r²SCAN+rVV10 run on a-SiCN:H with 39 at.% H (modeled as Si36N22C28H54), reaction Si-CH3 + H2O → Si-OH + CH4 of one molecule with one Si-CH3 bond, at the transition state for a single 1.86 Å bond selected for its low TS energy, attacked Si coordinated by 3 N and 1 C, leaving C by 3 H and 1 Si at 109°, 112° and 113° to that bond (remark: the glass is a bond-switching model) finished: Bader charge of the attacked Si = 3.06 e, Bader charge of the leaving C = -0.57 e, Bader charge of the molecule's O = -1.40 e, Bader charge of the transferred H = 0.45 e
r²SCAN+rVV10 run on amorphous SiO2 of low density, reaction Si-O + HF → Si-F + H-O of one molecule with one Si-O bond, at one 1.62 Å bond picked for a low transition state, with the attacked Si bonded to 4 O, and the leaving O to 2 Si at an angle of 129° to the bond, at the transition state (remark: the glass is a bond-switching model; the attacked bond doesn't fully break) finished: Bader charge of the attacked Si = 3.27 e, Bader charge of the leaving O = -1.57 e, Bader charge of the molecule's F = -0.79 e, Bader charge of the transferred H = 0.69 e
r²SCAN+rVV10 run on amorphous Si2N2O, reaction Si-O + HBr → Si-Br + H-O of one molecule with one Si-O bond, at one 1.62 Å bond picked for a low transition state, with the attacked Si bonded to 2 O and 2 N, and the leaving O to 2 Si at an angle of 120° to the bond, in the product (remark: a learned potential made the glass; the attacked bond doesn't fully break) finished: Bader charge of the attacked Si = 3.09 e, Bader charge of the leaving O = -1.59 e, Bader charge of the molecule's Br = -0.70 e, Bader charge of the transferred H = 0.70 e
r²SCAN+rVV10 run on a-SiOCN containing 11 at.% H (Si40O40N18C10H14 cell), reaction Si-O + NH3 → Si-NH2 + H-O of one molecule with one Si-O bond, product of attack on a representative 1.64 Å Si–O bond, attacked Si initially coordinated by 4 O, leaving O by 2 Si at 114° to that bond (remark: the glass is a bond-switching model) finished: Bader charge of the attacked Si = 3.22 e, Bader charge of the leaving O = -1.51 e, Bader charge of the molecule's N = -1.62 e, Bader charge of the transferred H = 0.65 e
r²SCAN+rVV10 run on amorphous organosilicate dielectric (SiCOH) averaging 0.67 methyl groups per silicon atom (simulated as Si27C18O45H54), reaction Si-CH3 + HBr → Si-Br + CH4 of one molecule with one Si-CH3 bond, reactant complex at a single typical site: bond length 1.84 Å, Si under attack with 3 O and 1 C neighbors, departing C with 3 H and 1 Si neighbors at 110°, 112° and 112° to the bond (remark: the glass is a bond-switching model) finished: Bader charge of the attacked Si = 3.15 e, Bader charge of the leaving C = -0.74 e, Bader charge of the molecule's Br = -0.19 e, Bader charge of the transferred H = 0.20 e
r²SCAN+rVV10 run on phosphosilicate glass (PSG) with P:Si = 1:8 (Si32P4O74 model), reaction Si-O + HBr → Si-Br + H-O of one molecule with one Si-O bond, pristine network before the molecule arrives, at one representative 1.62 Å bond from the attacked Si in its SiO4 unit to the leaving O, which bridges 2 Si at 148° (remark: the glass is a bond-switching model) finished: Bader charge of the attacked Si = 3.28 e, Bader charge of the leaving O = -1.64 e
r²SCAN+rVV10 run on amorphous Si40C44H60 (SiC:H, [H] = 42 at.%), reaction Si-CH3 + H2 → Si-H + CH4 of one molecule with one Si-CH3 bond, at one 1.89 Å bond picked for a low transition state, with the attacked Si bonded to 3 C and 1 Si, and the leaving C to 3 H and 1 Si at angles of 107°, 107° and 119° to the bond, before the molecule comes (remark: the glass is a bond-switching model) finished: Bader charge of the attacked Si = 2.02 e, Bader charge of the leaving C = -0.74 e
r²SCAN+rVV10 run on methyl-terminated OSG (SiCOH) with Me/Si = 1.0 (Si22C22O33H66 cell), reaction Si-O + HF → Si-F + H-O of one molecule with one Si-O bond, precursor complex at one typical site, r(Si–O) = 1.63 Å, first shell of attacked Si: 3 O + 1 C, of leaving O: 2 Si, θ(Si–O–Si) = 148° (remark: the glass is a bond-switching model) finished: Bader charge of the attacked Si = 3.15 e, Bader charge of the leaving O = -1.65 e, Bader charge of the molecule's F = -0.80 e, Bader charge of the transferred H = 0.76 e